ωB97X-D3(BJ) gives gaseous ZrF4(PMe3)⁺ (doublet, cation of: tetrafluoro(trimethylphosphine)zirconium) a zero-point vibrational energy (ZPVE) of 3.320 eV.
PBE0-D3(BJ)//ωB97X-D3(BJ) gives gaseous Ta(O)Me (name: methyloxotantalum) a relative electronic energy of the triplet (singlet = 0) of 0.03 eV.
ωB97M-V//ωB97X-D3(BJ) gives HfF2(NH2)⁻(g) → HfF2(g) + NH2⁻(g) (remark: not checked against measurements; the spin-orbit correction may lower a closed shell slightly too much) a fragmentation energy at 0 K of 4.44 eV.
r2SCAN gives the silicon monovacancy on the mixed palladium–silicon termination of Fe2P-type Pd2Si(11-21) (top atoms shifted to the lowest form found in the cut's own cell) (remark: not checked against measurements; may depend on the cell's size; the crystal distorts easily, so it may depend on the cell) a 300 °C effective formation energy referred to the bulk crystal at stoichiometry of 0.88 eV.
RPBE//r²SCAN+rVV10 predicts that the reaction C2H5* + H* → C2H6(g) (recombinative desorption) at the two atoms of one dimer (In-C2H5 and P-H) on otherwise clean InP(001) with the (2×4) mixed-dimer reconstruction (2.77 nm² cell) (remark: r2SCAN+rVV10 missed its lab check on barriers; a higher saddle may lie on the way; the surface rearranged as it relaxed) has a barrier height of 1.55 eV and an activation energy of the reverse reaction starting from the adsorbed products of 1.94 eV.
r²SCAN (VASP) predicts that Y_Al at the (111) intrinsic stacking fault in AlN (aluminum nitride) (space group F-43m) (charge 0) (remark: not checked against measurements) has a segregation energy at the site closest to the fault plane (negative = bound) of -0.067 eV, a segregation energy at the lowest-energy site near the fault (negative = bound) of -0.142 eV and a change in the fault energy per 1% of sites (of the Al sites, estimated for a dilute random solution) of -8.0 mJ/m².
RPBE//rev-vdW-DF2 gives the elementary step SiHBr* + * → SiBr* + H* on tetragonal WSi2(112) with Si termination (remark: not checked against measurements; the surface itself rearranges) an energy change of the surface reaction, each species adsorbed on its own of -0.25 eV.
r²SCAN ΔSCF on r²SCAN+rVV10 geometries predicts that a surface Si atom (bonded to Cl and 2 Si, and to C of the adsorbate; 1.8 Å below the adsorbate-free surface's top heavy atom) beside reacted butanal (inserted into a surface Si-Si bond) on Si(100)-(2×1) with two Cl atoms per dimer, one at each end (coverage 0.85 per nm²) (remark: other products may be lower) has a binding energy E_b of the silicon 2p3/2 level with respect to the vacuum level of the surface without adsorbates (calibrated to one measured line) of 105.76 eV, a binding energy offset of the silicon 2p3/2 photoemission peak from the substrate's own peak of 0.83 eV, a ΔBE_initial(Si 2p3/2) vs. substrate peak of 0.40 eV and a Si 2p3/2 XPS shift due to final-state effects, measured from the substrate's own peak of 0.43 eV.